First-principles data

Task: estimate the PBEsol on HSE06 geometries result for Li on Ga's site next to interstitial F in wurtzite GaN (P63mc) (charge -2, spin 1/2, about Cs symmetry, nucleus: Li with 1 F at 1.76 Å and 3 N at 2.01 to 2.06 Å, part of the defect, 2.87 Å from the atom with the most spin).
Answer: isotropic HFCC of ⁷Li 0.79 MHz, ⁷Li dipolar hyperfine coupling T (A∥ = a_iso + 2T) 1.15 MHz, C_Q(⁷Li) -0.28 MHz and Voronoi atomic spin population ρ 0.002 electrons